DFT results

LaRh$_2$P$_2$ in Cmme by r2SCAN => density of states within about 0.4 eV of the Fermi energy 0.497 states/eV per atom
InGaTeS5 in P1 by PBEsol (remark: doubtful: it relaxed to a cell whose proportions differ from the given one's by over 8%) => conduction-band effective mass 0.86 mₑ
Mg$_4$Au$_3$Cu(11$\bar{2}$0) slab in R$\bar{3}$m, 11.4-Å-thick slab by BLYP => density of states within about 0.2 eV of the Fermi energy 0.330 states/eV per atom
TiB(100) slab in Cmcm, 4.9-Å-thick slab by PBEsol => density of states within about 0.2 eV of the Fermi energy 0.867 states/eV per atom
ordered BaS$_{0.25}$Se$_{0.75}$(11$\bar{2}$0) slab in R$\bar{3}$m, 6.9-Å-thick slab by HISS => calculated lowest direct bandgap 2.187 eV
V$_3$FePt$_{12}$ in P4/mmm, Au replacing Pt (Au$_{Pt}$) (site 2 of 5), 8.33% Au substitution by r2SCAN => density of states within about 0.4 eV of the Fermi energy 0.833 states/eV per atom, spin polarization near the Fermi level 35.04 %, total magnetic moment per cell 8.755 Bohr magnetons, highest spin magnetic moment among all atomic sites 3.595 Bohr magnetons
La3ScO6 in Amm2 by LDA (remark: doubtful: it includes the strain energy of another functional's geometry) => E$_{form}$ -3.68 eV per atom
Y2CI2 in P-3m1, neutral C vacancy, 45-atom cell by r²SCAN+D3(BJ) => mean radial displacement of the defect's first coordination shell (positive outward) 0.168 angstrom, maximum atomic displacement in the host lattice 0.181 angstrom
Ag2V3S6Te in P-62m, Zn substituting for Ag, 1 in 6 by PBEsol => substitutional energy -0.26 eV
Pt$_2$CuIn$_4$ in R$\bar{3}$m by WC => calculated E$_{gap}$ 0.00 eV
HfIr$_2$Zn(110) slab in Fm$\bar{3}$m, 8.8-Å-thick slab by optB86b-vdW (remark: doubtful: it includes the strain energy of another functional's geometry) => specific surface energy 2.33 J/m2
Hf$_6$NO in P$\bar{3}$1c, P replacing N (P$_{N}$), site fraction 1/4 by HSE06 (remark: doubtful: it includes the strain energy of another functional's geometry) => substitutional energy 2.23 eV
PdAu3Cu2In3 in P-62m, (10-10) surface, 13.2 Å film by BLYP => work function 4.28 eV
Mg$_2$YAg, (110) slab, ~7 Å thick, outermost Mg replaced by In by PBEsol => density of states within about 0.2 eV of the Fermi energy 0.614 states/eV per atom
Hf12Ga3SiC8 in C2/m, middle pair by MACE-MPA-0 (machine-learned potential) => pair interaction energy (negative = attractive) -0.190 eV
PtTe2 in P-3m1, S substituting for Te, 1 in 18 by vdW-DF-cx => density of states within about 0.4 eV of the Fermi energy 0.382 states/eV per atom
Fe$_2$Co$_4$CGe$_2$ in I4/mmm by PBEsol => cell parameter a 5.037 angstrom, lattice constant c 7.254 angstrom, D$_{calc}$ 9.109 g cm⁻³, ⟨d$_{NN}$⟩ 1.991 angstrom, minimum interatomic distance 1.839 angstrom
LuMn$_2$Ge$_2$ in I4/mmm by PBEsol => V/N 15.6 Å3/atom
Sc2In3Ga3N8 in Cm by r2SCAN => cell parameter a 12.33 angstrom, b 3.397 angstrom, lattice constant c 11.84 angstrom
rock-salt YN in Fm-3m, O substituting for N, 1 in 16 by PBEsol => calculated gap between the highest occupied and lowest unoccupied levels 0.000 eV
SrSnS$_2$(100) slab in Pmn2$_1$, 10.4-Å-thick slab by HLE17 => valence band maximum below the vacuum level 4.85 eV
Mg$_2$AuAg in Fm$\bar{3}$m, Cd replacing Au (Cd$_{Au}$), site fraction 1/16 by PET-OMat-S (machine-learned potential) => substitutional energy 1.12 eV
InAlGa2P3Sb in Pm by PET-OMAD-S (machine-learned potential) => V/N 23.5 Å3/atom
hexagonal GaTe in P63/mmc, Mg substituting for Te, 1 in 16 by r²SCAN+D3(BJ) => cell parameter a 4.057 angstrom, lattice constant c 16.56 angstrom, doped-site bond distance d$_{avg}$, averaged over the 3 nearest neighbours 2.793 angstrom, ΔV$_{atom}$/V$_{atom}$ -3.164 %